C1 Hf4 N4 Zr1 in I4mm, neutral interstitial C, 50-atom supercell
functional: optPBE-vdW
N(E) within ~0.4 eV of E_F: 0.262 states/eV per atom

Hf5Si4 (hafnium silicide) in P-31m, neutral Hf-site vacancy (8-fold site), Si-rich limit, 54-atom supercell
functional: DFT-PBEsol
formation enthalpy: 1.57 eV

Fr4OCl2 in I4/mmm
functional: HISS
calculated lowest direct bandgap: 1.726 eV

H1 Se2 V1 in R3m
functional: PET-OMAD-S+D3(BJ) (machine-learned potential)
isotropic shear modulus μ (Hill approximation): 47.65 GPa
VRH-averaged elastic modulus E: 118.6 GPa
second-order elastic constant C11: 202.2 GPa
second-order elastic constant C12: 58.79 GPa
second-order elastic constant C13: 38.66 GPa
second-order elastic constant C33: 85.89 GPa